a single HCl molecule on a free-standing nanoporous h-BN monolayer (one N and its three nearest neighbours removed, 6 pore-edge atoms substituted by O) was studied in HSE06-D3(BJ) on r²SCAN+rVV10 geometries (remark: r2SCAN+rVV10 missed its lab check on the few such cases measured; partly strain, at r2SCAN+rVV10's lattice constant), where its permeation transition-state energy relative to the gas phase equals 1.69 eV and its permeation barrier from the physisorbed state equals 2.05 eV.